DFT results

HSE06 + transition-state theory with r2SCAN prefactors run on N₂ interstitial in amorphous In-Zn oxide with a cation ratio of In:Zn = 5:1, void-adjacent site average (remark: a learned potential made the glass; not checked against measurements; a lower hop is often missed; one hop doesn't show how mobile it is) finished: log10(Γ/s⁻¹) for N₂ site-to-site hopping via the lowest barrier, q = 0, T = 100 °C = -11.4, log10(Γ/s⁻¹) for N₂ site-to-site hopping via the lowest barrier, q = 0, T = 250 °C = -4.5, log10(Γ/s⁻¹) for N₂ site-to-site hopping via the lowest barrier, q = 0, T = 400 °C = -0.7